First-principles data

Li2BaSrSb2 in P-3m1, (11-20) face, film thickness 12.1 Å by r²SCAN+D3(BJ)-ATM → valence band maximum below the vacuum level 3.67 eV
MoVS4, neutral vanadium-on-molybdenum antisite defect in a sheet, 36 atoms per supercell, pure elements as reference by WC (remark: doubtful: it includes the strain energy of another functional's geometry) → defect formation energy 0.08 eV
HfTiAuCu in P4mm, (110) surface, 6.9 Å film by HSE → vacuum work function 4.40 eV
SrAcFeO4 in I4mm, neutral H_i, 35-atom host supercell by BEEF-vdW → density of states within about 0.4 eV of the Fermi energy 0.405 states/eV per atom, spin polarisation of the electronic states near the Fermi level -74.49 %, net spin magnetization integrated over the cell 21.44 μ_B, maximum spin magnetic moment on a single atom 3.563 μ_B
In2Ga5P6As in P1 by GGA-PBEsol → theoretical largest eigenvalue gap in the neighborhood of the Fermi level 0.965 eV, theoretical energy gap between occupied and unoccupied states 0.965 eV
Na2CdSiSe4 in I-4, (100) face, film thickness 16.7 Å by HSEsol → valence band maximum below the vacuum level 6.26 eV
Sr3RhIn3Sn2 in P-62m by GGA-PBEsol → frequency of the lowest Γ-point optical mode (negative values denote imaginary frequencies) 69.78 1/cm
Cr3Si-type Nb3Pt by OFR2 (remark: doubtful: the average over energy may be far from the value at the Fermi level itself, and can even change the other way) → density of states within about 0.4 eV of the Fermi energy 1.096 states/eV per atom